DFT results

Crystal, Space group, Case, Method, Remark, Result
orthorhombic PbCd2SnS4, Pmmm, -, LAK, -, density of states within about 0.2 eV of the Fermi energy 0.128 states/eV per atom
rhombohedral Mn2CuC, R-3m, in the unit cell of Mn2ZnC, PBEsol, -, density of states within about 0.2 eV of the Fermi energy 0.668 states/eV per atom; mean Fermi velocity ⟨vF⟩ 2.833 10⁵ m/s; DOS spin polarization near EF -8.64 %; largest single-site spin moment (m_max) 2.247 μB
B19 WIr, Pmma, uniaxially strained by +2.4% along [001], optB88-vdW, -, density of states within about 0.2 eV of the Fermi energy 0.682 states/eV per atom
monoclinic KOsOCl4, C2/m, uniaxially strained by -0.8% along [010], rev-vdW-DF2, -, density of states within about 0.2 eV of the Fermi energy 0.663 states/eV per atom; DOS spin polarization near EF -48.80 %; largest single-site spin moment (m_max) 0.516 μB; E_strain 1.141 meV atom⁻¹; uniaxial stress (tension positive) -1.920 GPa
trigonal Hf2WSe3Te3, P3m1, -, HSE06, -, density of states within about 0.2 eV of the Fermi energy 0.150 states/eV per atom
orthorhombic NiPd3, Cmmm, in the unit cell of PtPd3, PBEsol, -, density of states within about 0.2 eV of the Fermi energy 1.785 states/eV per atom; mean Fermi velocity ⟨vF⟩ 2.424 10⁵ m/s; DOS spin polarization near EF -61.02 %; GH 55.78 GPa; polycrystalline Young's modulus (Hill) 147.9 GPa; largest single-site spin moment (m_max) 0.948 μB
tetragonal Mg2TiVIr2Zn2, P-4m2, -, HSE06, -, density of states within about 0.2 eV of the Fermi energy 0.488 states/eV per atom; GH 41.20 GPa; polycrystalline Young's modulus (Hill) 113.6 GPa; elastic constant C11 211.3 GPa; elastic constant C12 120.8 GPa; elastic constant C13 136.0 GPa
RuNiAl2, P4/mmm, +1% biaxial strain in the (100) plane, LAK, -, density of states within about 0.2 eV of the Fermi energy 0.193 states/eV per atom; mean Fermi velocity ⟨vF⟩ 7.045 10⁵ m/s
tetragonal Rb2Al2PbSn, P4mm, -, r2SCAN, doubtful, density of states within about 0.2 eV of the Fermi energy 0.169 states/eV per atom
hexagonal Ti2Sn, P6_3/mmc, uniaxially strained by +3% along [11-20], r2SCAN, -, density of states within about 0.2 eV of the Fermi energy 0.520 states/eV per atom; E_strain 8.896 meV atom⁻¹; uniaxial stress (tension positive) 5.146 GPa
In3Al2P5, R-3m, -, vdW-DF-cx, -, density of states within about 0.2 eV of the Fermi energy 0.467 states/eV per atom
hexagonal Ti3Cu2In3, P-62m, +1.6% biaxial (0001) strain at constant perpendicular cell length, rVV10, -, density of states within about 0.2 eV of the Fermi energy 0.902 states/eV per atom; DOS spin polarization near EF -16.17 %; largest single-site spin moment (m_max) 0.117 μB; E_strain 6.367 meV atom⁻¹; mean biaxial stress (tension positive) 3.419 GPa
cubic Pt6GaSn, Fm-3m, -, LDA, -, density of states within about 0.2 eV of the Fermi energy 0.503 states/eV per atom
tetragonal LaSb, P4/mmm, -, r2SCAN, doubtful, density of states within about 0.2 eV of the Fermi energy 0.397 states/eV per atom; mean Fermi velocity ⟨vF⟩ 3.826 10⁵ m/s
trigonal PdAuAl2, P-3m1, -, HSE06, -, density of states within about 0.2 eV of the Fermi energy 0.355 states/eV per atom; mean Fermi velocity ⟨vF⟩ 10.94 10⁵ m/s
tetragonal LaIr2Zn2, I4/mmm, "+5.4% shear, axes [100] and [001]", mBEEF, -, density of states within about 0.2 eV of the Fermi energy 0.442 states/eV per atom
trigonal Ta3MoN2, P3m1, +3% biaxial (0001) strain at constant perpendicular cell length, HISS+SOC, -, density of states within about 0.2 eV of the Fermi energy 0.430 states/eV per atom; E_strain 41.33 meV atom⁻¹; mean biaxial stress (tension positive) 15.64 GPa
rhombohedral Sc4Ag2MgAl, R-3m, -, BLYP, -, density of states within about 0.2 eV of the Fermi energy 1.147 states/eV per atom
tetragonal Hf5Au3, P4/mmm, "+4.5% shear, axes [110] and [001]", r2SCAN, -, density of states within about 0.2 eV of the Fermi energy 0.621 states/eV per atom; E_strain 8.569 meV atom⁻¹; shear stress σs 3.197 GPa
La2Ru2GaSi, P4mm, on the lattice of La2Ru2SnSi, OFR2, -, density of states within about 0.2 eV of the Fermi energy 0.844 states/eV per atom
tetragonal V7Ru, I4/mmm, -, r2SCAN+rVV10, -, density of states within about 0.2 eV of the Fermi energy 1.072 states/eV per atom
tetragonal HfZrIr2Co2In2, P-4m2, -2.4% biaxial (001) strain at constant perpendicular cell length, HSE06, -, density of states within about 0.2 eV of the Fermi energy 0.237 states/eV per atom; DOS spin polarization near EF 90.23 %; largest single-site spin moment (m_max) 1.573 μB
Sr2Ni2As2N, C2/m, "+2% uniaxial strain along [001], other dimensions held", HISS, -, density of states within about 0.2 eV of the Fermi energy 0.406 states/eV per atom
Bi-I, -, +2% biaxial (10-10) strain at constant perpendicular cell length, r2SCAN, -, density of states within about 0.2 eV of the Fermi energy 0.082 states/eV per atom; E_strain 5.579 meV atom⁻¹; mean biaxial stress (tension positive) 1.191 GPa
tetragonal LaZnGa3, I-4m2, -, rSCAN, -, density of states within about 0.2 eV of the Fermi energy 0.250 states/eV per atom
monoclinic Hf2Fe7, C2/m, "+3.38% shear, axes [100] and [010]", PBEsol, -, density of states within about 0.2 eV of the Fermi energy 0.983 states/eV per atom; DOS spin polarization near EF -20.44 %; largest single-site spin moment (m_max) 2.110 μB; E_strain 2.658 meV atom⁻¹; shear stress σs 1.972 GPa
hexagonal VSe, P6_3/mmc, -, r2SCAN, not the ground state, density of states within about 0.2 eV of the Fermi energy 0.089 states/eV per atom; DOS spin polarization near EF 35.99 %; largest single-site spin moment (m_max) 2.716 μB
tetragonal La2Ni4P3, I-4m2, -, optB86b-vdW, -, density of states within about 0.2 eV of the Fermi energy 0.288 states/eV per atom
tetragonal Fe2CrCSn, P4/mmm, -2% (001) biaxial strain, PBEsol, -, density of states within about 0.2 eV of the Fermi energy 0.944 states/eV per atom; DOS spin polarization near EF -23.88 %; largest single-site spin moment (m_max) 1.188 μB; orbital part of the moment on the most strongly magnetic element 0.012 μB; E_strain 12.71 meV atom⁻¹; mean biaxial stress (tension positive) -9.689 GPa
tetragonal Ti2RuSi2, P4/mbm, uniaxially strained by -1.6% along [100], PBEsol, -, density of states within about 0.2 eV of the Fermi energy 0.616 states/eV per atom; E_strain 2.854 meV atom⁻¹; uniaxial stress (tension positive) -3.973 GPa
Sc2TiO, P63/mmc, "+2% biaxial strain in the (0001) plane, other dimensions held", BEEF-vdW, -, density of states within about 0.2 eV of the Fermi energy 0.942 states/eV per atom; E_strain 10.01 meV atom⁻¹; mean biaxial stress (tension positive) 4.929 GPa
rhombohedral Ca2Rh3Pt, R-3m, -, r2SCAN, -, density of states within about 0.2 eV of the Fermi energy 0.744 states/eV per atom